crystal	case	method	remark	result
unpassivated Si(111) surface in the 2×2 adatom–rest-atom structure	Cl atom (bonded to Si of the surface) of reacted ZrCl4 (split into Cl3Zr (on Si) and Cl (on Si)), surface concentration Γ = 0.65 nm⁻²	r2SCAN ΔSCF on r2SCAN+rVV10 geometries	its lab check passed, but had no case like this; the real surface's full reconstruction is left out; other products may be lower	Cl 2p3/2 core-level binding energy (CLBE, from the surface's pre-adsorption vacuum level, aligned to one measured peak) 203.93 eV
clean α-Al2O3(0001) surface	Cl atom (in Cl5W; bonded to W, and to Al of the surface; Cl-W 2.53 Å, Cl-surface Al 2.29 Å) of reacted WCl6 (split into Cl5OW (with O from the slab, on Al) and Cl (on Al)), surface concentration Γ = 0.73 nm⁻²	PBEsol ΔSCF on r2SCAN+rVV10 geometries	its lab check passed, but had no case like this; other products may be lower	Cl 2p3/2 core-level binding energy (CLBE, from the surface's pre-adsorption vacuum level, aligned to one measured peak) 204.78 eV
clean β-Ga2O3(010) slab	Cl atom (bonded to 2 Ga of the surface) of reacted SiHCl3 (split into Cl2HSi (on Ga and O) and Cl (on Ga)), surface concentration Γ = 0.73 nm⁻²	HSE06 ΔSCF on r2SCAN+rVV10 geometries	its lab check passed, but had no case like this; the surface is metastable, as it has a lower form; other products may be lower	Cl 2p3/2 core-level binding energy (CLBE, from the surface's pre-adsorption vacuum level, aligned to one measured peak) 205.49 eV
pristine Cu(100)	Cl atom (bonded to Zr, and to Cu of the surface; one of 4 alike) of intact adsorbed ZrCl4, surface concentration Γ = 0.99 nm⁻²	PBEsol ΔSCF on r2SCAN+rVV10 geometries	its lab check passed, but had no case like this	BE(Cl 2p3/2) relative to the Fermi edge with single-line experimental calibration 198.64 eV
TaN(100) (cubic, clean, distorted)	Cl atom (bonded to Ta of the surface; one of 2 alike) of reacted GeCl4 (split into Cl2Ge (on Ta) and 2 × Cl (on Ta)), surface concentration Γ = 0.65 nm⁻²	r2SCAN ΔSCF on r2SCAN+rVV10 geometries	its lab check passed, but had no case like this; the thin slab distorts; the surface is metastable, as it has a lower form; the slab is probably too thin, so it may be 0.4 eV off; other products may be lower	BE(Cl 2p3/2) relative to the Fermi edge with single-line experimental calibration 198.36 eV
bare, unpassivated (001) surface of the monoclinic polymorph of ZrO2	Cl atom (bonded to 2 Zr of the surface) of reacted SiMe3Cl (split into C3H9Si (on O) and Cl (on Zr)), surface concentration Γ = 0.93 nm⁻²	HSE06 ΔSCF on r2SCAN+rVV10 geometries	its lab check passed, but had no case like this; the surface is metastable, as it has a lower form; other products may be lower	Cl 2p3/2 core-level binding energy (CLBE, from the surface's pre-adsorption vacuum level, aligned to one measured peak) 204.14 eV
hydroxylated (-111) surface of monoclinic HfO2 with 2.3 terminal and 2.3 bridging OH groups per nm²	Cl atom (in Cl3Ge; bonded to Ge) of reacted GeCl4 (split into Cl3Ge (on Hf and O) and Cl (on Hf)), surface concentration Γ = 0.76 nm⁻²	r2SCAN ΔSCF on r2SCAN+rVV10 geometries	its lab check passed, but had no case like this; other products may be lower	Cl 2p3/2 core-level binding energy (CLBE, from the surface's pre-adsorption vacuum level, aligned to one measured peak) 203.66 eV
hydroxylated wurtzite ZnO(0001), with 5.6 bridging OH per nm²	Cl atom (bonded to 2 Zn of the surface) of reacted TaCl5 (split into Cl4Ta (on O and Zn) and Cl (on Zn)), coverage 0.92 per nm²	HSE06 ΔSCF on r2SCAN+rVV10 geometries	its lab check passed, but had no case like this; the slab has an unscreened polarization field; the slab's own field lowers the top's lines by roughly 0.2 eV against the substrate's; other products may be lower	Cl 2p3/2 core-level binding energy (CLBE, from the surface's pre-adsorption vacuum level, aligned to one measured peak) 201.41 eV